4H-SiC, vanadium substitutional on Si adjacent to a F interstitial, 4H polytype, charge -2, spin 1, on the hexagonal site of Si, about Cs symmetry, nucleus: C with 3 Si at 1.83 to 1.84 Å and 1 V at 2.03 Å, 2.03 Å from the atom with the most spin by DD-PBE0 on HSE06 geometries → A$_{iso}$(¹³C) -11.2 MHz, anisotropic ¹³C HFC A$_{aniso}$ (A∥ = A$_{iso}$ + 2A_aniso) 1.00 MHz, spin density integrated over the atom's Voronoi cell 0.017 electrons
C in Fd$\bar{3}$m, no. 227, Zn at a substitutional site, charge 0, spin 1, about C2v symmetry, nucleus: C with 3 C at 1.49 to 1.50 Å and 1 Zn at 1.84 Å, with the most spin, mean of 2 alike by DD-PBE0 on HSE06 geometries → A$_{iso}$(¹³C) 31.2 MHz, anisotropic ¹³C HFC A$_{aniso}$ (A∥ = A$_{iso}$ + 2A_aniso) 24.7 MHz, spin density integrated over the atom's Voronoi cell 0.402 electrons